Simulation summary

Compound & Space group & Theory & Remark & Magnetization M [μB per atom] \\
\hline
ZnCl$_{2}$ & #122 & r2SCAN+D4 & - & 0.00 \\
LiTbW$_{2}$O$_{8}$ & #1 & r²SCAN & 4f moments left out & 0.00 \\
K$_{2}$SnF$_{6}$ & #136 & r²SCAN & - & 0.00 \\
Sr$_{2}$Cu$_{2}$I & #166 & r²SCAN & - & 0.00 \\
GaSiP & #4 & HSE & - & 0.00 \\
Na3AsS4 & P-421c & r²SCAN & - & 0.00 \\
Cs$_{2}$BaCl$_{4}$ & #122 & r2SCAN+rVV10 & - & 0.00 \\
RbNa(IO3)2 & R3 & r²SCAN & - & 0.00 \\
TlPt$_{2}$S$_{3}$ & #164 & r²SCAN & - & 0.00 \\
Sc2PtZn & Fm-3m & GGA-PBEsol & - & 0.00 \\
TaRh$_{2}$Ir & #123 & r²SCAN & - & 0.00 \\
Li$_{6}$CaAlSi & #156 & r²SCAN & - & 0.00 \\
rosiaite-type CaSb$_{2}$O$_{6}$ & - & r²SCAN & - & 0.00 \\
MgIrSb & #194 & r2SCAN+rVV10 & - & 0.00 \\
triclinic Mg$_{2}$B$_{2}$O$_{5}$ & - & r2SCAN+rVV10 & - & 0.00 \\
Li2Si6O13 & C2 & r2SCAN+rVV10 & - & 0.00 \\